Computed values

Task: estimate the RPBE on rescaled r2SCAN geometries result for cleavage through a sheet of interstitial C in the (111) plane of Rh in Fm-3m (4.0 C per nm² or 1 per 4 primitive cells of the plane, neutral cell, cut between atomic planes 2.19 Å apart) (remark: not checked against measurements; may be of another magnetic state).
Answer: change in the relaxed work of separation per C atom (its segregation energy from the crystal to the new surface, negative if it embrittles) -0.63 eV, relative change in the relaxed work of separation (from the pure crystal's) -10.7 % and relaxed work of separation (both faces together) 3.26 J/m²